Calculated properties

Cu3CdS4 (P3m1, trigonal), V_Cu^{×} defect (site 2 of 3), 32-atom simulation cell | PBEsol | average outward displacement of the defect's nearest neighbors: 0.092 Å | largest displacement of a host atom: 0.182 Å
ordered Sb2Se1.5Te1.5 (P-1, triclinic) | HSE06@PBE (remark: doubtful: the k-points may have missed a band edge, or a crossing of bands) | calculated energy gap between occupied and unoccupied states: 0.140 eV